Simulation summary

Q: What does HSE06 + spin-orbit coupling give for electron transport in Zn$_{3}$Sb$_{2}$ [#12]?
A: The Seebeck coefficient at 600 K (doping 1e+18 per cm³) is -49 μV/K, the Seebeck coefficient at 600 K (doping 1e+19 per cm³) is -85 μV/K and the Seebeck coefficient at 600 K (doping 1e+20 per cm³) is -51 μV/K.

Q: What does r2SCAN give for CaMg$_{3}$Si$_{4}$O$_{12}$ [#5] (at 600 kelvin)?
A: The lattice thermal conductivity is 3.5 W/(m K), the isotopically pure lattice thermal conductivity is 3.5 W/(m K), the lattice thermal conductivity in 100 nm grains is 3.1 W/(m K), the lattice thermal diffusivity is 1.0 mm²/s, the isochoric heat capacity is 3.33 MJ/(m³ K) and the heat capacity weighted anharmonic linewidth percent of frequency is 3.0.

Q: What does r2SCAN give for schafarzikite-type ZnSb$_{2}$O$_{4}$?
A: The thermal pressure at 300 K (a) is 1.6 MPa/K, the thermal pressure at 300 K (b) is 1.6 MPa/K and the thermal pressure at 300 K (c) is 1.1 MPa/K.

Q: What does r2SCAN + spin-orbit coupling give for free holes in wurtzite-derived ZnSiN$_{2}$?
A: The Seebeck coefficient at 900 K (doping 1e+18 per cm³) is 824 μV/K, the Seebeck coefficient at 900 K (doping 1e+19 per cm³) is 626 μV/K, the Seebeck coefficient at 900 K (doping 1e+20 per cm³) is 428 μV/K and the Seebeck coefficient at 900 K (doping 1e+21 per cm³) is 232 μV/K.

Task: estimate the r2SCAN + spin-orbit coupling result for Sb2AsS2 [C2/m] (remark: The undoped crystal's own electrons and holes change the coefficient by 10 μV/K or more up to 10¹⁸ per cm³ at 600 K and up to 10¹⁹ at 900 K, and the second set's often at heavier doping and lower temperature too. Those values, of which some even have their sign reversed, hang on the gap, and on giving electrons and holes the same relaxation time. r2SCAN usually makes a gap too narrow. HSE06 gives these bands a gap of 0.59 eV).
Answer: undoped conductivity over relaxation time (third, 300 K) 0.00069 ×10¹⁸ per Ω m s, undoped conductivity over relaxation time (third, 600 K) 0.054 ×10¹⁸ per Ω m s and undoped conductivity over relaxation time (third, 900 K) 0.32 ×10¹⁸ per Ω m s

Task: estimate the r2SCAN result for Ni2GaSe2S [Cc] (remark: may be too low, without LO-TO splitting).
Answer: highest phonon frequency 374 cm-1

Task: estimate the r2SCAN+rVV10 result for InSn$_{2}$Se$_{4}$ [#122] (at 300 kelvin).
Answer: median free path (heat carriers) 16 nm, median speed (heat carriers) 1.5 km/s and median lifetime (heat carriers) 9.9 ps

Q: What does r2SCAN give for RhPTe [#198] (remark: without LO-TO splitting)?
A: The highest zone-center phonon is 368 cm⁻¹.